Cd4Hg3Se3Te4 [Cm], neutral Te vacancy (site 4 of 4), supercell size: 42 atoms / HSE06 / calculated largest spacing between adjacent energy levels near the Fermi level 0.524 eV / calculated gap between the highest occupied and lowest unoccupied levels 0.524 eV
Al3PAs2 [I-4m2], Ge on the Al site (next to 2 As and 2 P), site fraction 1/15 / HSE06 / calculated largest spacing between adjacent energy levels near the Fermi level 1.967 eV / calculated gap between the highest occupied and lowest unoccupied levels 0.000 eV
CsC [P31m], neutral interstitial C, supercell size: 36 atoms / HSE06 / calculated largest spacing between adjacent energy levels near the Fermi level 2.070 eV / calculated gap between the highest occupied and lowest unoccupied levels 2.070 eV
Tl4ZrTe4 [C2/m], neutral Te vacancy (next to 4 Tl and 2 Zr), 27-atom cell / M06-SX / calculated largest spacing between adjacent energy levels near the Fermi level 0.925 eV